Computed values

| Formula | Symmetry | System | Theory | Remark | Result |
|---|---|---|---|---|---|
| Sn2GeSi | Pm | (010) surface, 6.4 Å film, hydrogen-capped | HSE | - | theoretical smallest direct gap 2.603 eV |
| PdCsBr3 (010) | C2/m | d_slab = 21.4 Å | r²SCAN | - | theoretical smallest direct gap 1.542 eV |
| germanous oxide | Pca21 | - | HSEsol | - | theoretical smallest direct gap 2.730 eV; hole mass (harmonic mean over directions) 0.927 m_e |
| RbGeSbBr6 (11-20) | P312 | d_slab = 3.6 Å | sX-LDA | - | theoretical smallest direct gap 2.688 eV |
| Mg5S4Se (100) | I4/mmm | d_slab = 3.7 Å | GGA-PBEsol | - | theoretical smallest direct gap 1.681 eV |
| KRbSe5 (010) | Cm | d_slab = 21.0 Å | rev-vdW-DF2 | - | theoretical smallest direct gap 0.883 eV |
| TaBa2RbO5 (100) | Immm | d_slab = 6.1 Å | HSE03 | - | theoretical smallest direct gap 2.882 eV |
| CsPbTlBr6 | P312 | (11-20) surface, 11.3 Å film | HSE | - | theoretical smallest direct gap 2.586 eV |
| Al2GaIn2As5 | Imm2 | - | HSE | - | theoretical smallest direct gap 1.334 eV |
| LuLiTe2 | R-3m | - | HISS+SOC | - | theoretical smallest direct gap 3.130 eV |
| ZrSnBr6 (11-20) | R-3 | d_slab = 17.1 Å | rMS-RPBEl | - | theoretical smallest direct gap 1.871 eV |
| InAl3P3As | Cm | (010) surface, 9.9 Å film | HSE | - | theoretical smallest direct gap 1.903 eV |
| Si2CGe (100) | C2 | d_slab = 6.9 Å | LDA | - | theoretical smallest direct gap 0.700 eV |
| YH2Cl | P6/mmm | - | SCAN | - | theoretical smallest direct gap 1.616 eV |
| BiCuCa (010) | Pnma | d_slab = 6.9 Å | PBEsol+D3(BJ) | - | theoretical smallest direct gap 0.275 eV |
| Al2InP3 (010) | Cc | d_slab = 5.9 Å | HSE | - | theoretical smallest direct gap 1.342 eV |
| InGaSSe2 | R3m | sheet, 2 layers | HSE06+D3(BJ) | doubtful: the run may have ended in a false, metastable or unconverged electronic or spin state | theoretical smallest direct gap 1.131 eV |
| Cd2BeMgTe4 (010) | Cm | d_slab = 11.0 Å | r²SCAN+rVV10 | - | theoretical smallest direct gap 2.272 eV |
| RbPS3 | Immm | - | HSE | - | theoretical smallest direct gap 2.934 eV |
| InCuSrSe3 (010) | P21/m | d_slab = 6.1 Å | HSE | - | theoretical smallest direct gap 1.768 eV |
| CoLuH3 (100) | Cmcm | d_slab = 7.1 Å | r²SCAN+rVV10 | - | theoretical smallest direct gap 0.358 eV |
| SrSn5Te6 | C2/m | (010) surface, 13.5 Å film | HISS | - | theoretical smallest direct gap 1.092 eV |
| Mg2AgInSe4 | Cm | (010) surface, 10.6 Å film | BLYP | - | theoretical smallest direct gap 1.090 eV |
| ZnLiNaSe2 (110) | C2/m | d_slab = 7.6 Å | HSE | - | theoretical smallest direct gap 3.220 eV |